Computed values

With HSE06, we obtain for a Si atom (bonded to 3 Si at 2.35 to 2.42 Å; 0.0 Å from the defect's centre; 0.6 Å into the Si from the Si/SiO2 interface at the channel's upper face) at a Si dangling bond (backed by three Si) (charge 0; spin moment 1 μB; 0.6 Å into the Si from the Si/SiO2 interface at the channel's upper face) in a stack of ZrO₂ on Si(001) with an interfacial SiO₂ layer (remark: one small model of the interface) a silicon partial atomic charge (IAO scheme, ground state) of -0.04 e.

With HSE06, we obtain for a Si atom (bonded to 4 C at 1.87 to 1.92 Å; 2.9 Å from the defect's centre; 3.2 Å into the 4H-SiC from the interface at the Si face (0001) of 4H-SiC) at a regular C-C bond with added O (charge 0; 0.5 Å into the 4H-SiC from the interface at the Si face (0001) of 4H-SiC) in a stack of SiO₂ on the polar planes of SiC (4H polytype, model 4) (remark: one small model of the interface; a bond of the stack has broken; the named bond stays whole, and another breaks) a silicon partial atomic charge (IAO scheme, ground state) of 1.04 e.

Calculations on a Si atom (bonded to 3 Si at 2.32 to 2.34 Å; 0.0 Å from the defect's centre; 1.0 Å into the Si0.75Ge0.25 from the interface) at a Si dangling bond (backed by three Si, a centre of the Pb family) (charge 0; spin moment 1 μB; 1.0 Å into the Si0.75Ge0.25 from the interface) in a stack of Si₀.₇₅Ge₀.₂₅(110)/SiO₂ heterostructure with the Si₀.₇₅Ge₀.₂₅ epitaxially strained to Si with HSE06 (remark: one small model of the interface) yield a silicon partial atomic charge (IAO scheme, ground state) of -0.10 e.

Calculations on a Si atom (bonded to 1 H at 1.50 Å, 1 O at 1.73 Å and 3 Si at 2.35 to 2.53 Å; bonded to the added H; 0.6 Å into the Si from the interface) at a regular Si-Si bond with added H (charge -1; 0.3 Å into the amorphous SiO2 from the interface) in a stack of SiO2 on Si(001) with HSE06 (remark: one small model of the interface; the passivant doesn't stay bonded at the defect) yield a silicon partial atomic charge (IAO scheme, ground state) of 0.49 e.